Task: estimate the r²SCAN+rVV10 result for Sc4SbTe3 (I4/mmm).
Answer: E$_{f}$ -1.27 eV per atom

Q: What does r2SCAN give for the Au-In-Bi compound Au$_{3}$InBi$_{2}$ (Cmcm, orthorhombic)?
A: The E$_{f}$ is -0.11 eV per atom.

Task: estimate the r²SCAN+D4 result for hafnium telluride (Hf$_{3}$Te$_{2}$) (I4/mmm, tetragonal).
Answer: E$_{f}$ -0.70 eV per atom

Q: What does PBEsol give for the Fe-Co-Ga compound Fe$_{3}$Co$_{4}$Ga (P4/mmm, tetragonal)?
A: The E$_{f}$ is -0.11 eV per atom.

Q: What does r2SCAN give for Hf$_{2}$CN (R$\bar{3}$m, rhombohedral)?
A: The E$_{f}$ is -1.56 eV per atom.

Q: What does r2SCAN give for AgBaSF (P4/nmm, tetragonal)?
A: The E$_{f}$ is -2.27 eV per atom.

Q: What does r²SCAN+rVV10 give for AsSe$_{2}$ (C2, monoclinic)?
A: The E$_{f}$ is -0.10 eV per atom.

Task: estimate the r²SCAN+U result for serrabrancaite (MnPO$_{4}$·H$_{2}$O).
Answer: E$_{f}$ -1.96 eV per atom

Q: What does r²SCAN+rVV10 give for Sb$_{2}$OSe$_{2}$ (C2/m, monoclinic)?
A: The E$_{f}$ is -0.67 eV per atom.

Task: estimate the r2SCAN result for Hf3Te4 (P63/m).
Answer: E$_{f}$ -0.88 eV per atom

Task: estimate the r2SCAN result for Na$_{4}$OBr$_{2}$ (I4/mmm, tetragonal).
Answer: E$_{f}$ -1.63 eV per atom

Q: What does r²SCAN+rVV10 give for Al$_{5}$Sb$_{3}$Te$_{3}$ (Pmm2, orthorhombic)?
A: The E$_{f}$ is -0.36 eV per atom.

Task: estimate the r²SCAN+U+rVV10 result for bismuth copper iron oxide (Bi$_{2}$CuFeO$_{6}$) (R3, rhombohedral).
Answer: E$_{f}$ -1.26 eV per atom

Task: estimate the r²SCAN+rVV10 result for Li2InAlTe4 (I-4).
Answer: E$_{f}$ -0.79 eV per atom

Task: estimate the r2SCAN result for hollandite-type V$_{4}$KO$_{8}$.
Answer: E$_{f}$ -2.62 eV per atom

Task: estimate the r²SCAN+rVV10 result for K$_{3}$GeTe$_{3}$ (C2/c, monoclinic).
Answer: E$_{f}$ -0.95 eV per atom

Q: What does r²SCAN+U give for MgVO3 (Cmcm)?
A: The E$_{f}$ is -2.75 eV per atom.

Q: What does r2SCAN give for antifluorite rubidium selenide (Fm$\bar{3}$m, cubic)?
A: The E$_{f}$ is -1.26 eV per atom.

Q: What does r2SCAN give for Re2Ir3Al (Cmmm)?
A: The E$_{f}$ is -0.34 eV per atom.

Task: estimate the r2SCAN result for molybdenum manganese phosphide (MoMnP) (Pnma, orthorhombic).
Answer: E$_{f}$ -0.50 eV per atom

Task: estimate the r2SCAN result for monoclinic Nb6C5 (C2/m).
Answer: E$_{f}$ -0.70 eV per atom

Q: What does r2SCAN give for HfWO4 (P2/c)?
A: The E$_{f}$ is -2.77 eV per atom.

Task: estimate the r2SCAN result for Y3GaS6 (Cmc21).
Answer: E$_{f}$ -2.02 eV per atom

Task: estimate the r²SCAN+rVV10 result for rubidium lead sulfide (Rb$_{2}$Pb$_{2}$S$_{3}$) (I2$_{1}$3, cubic).
Answer: E$_{f}$ -0.92 eV per atom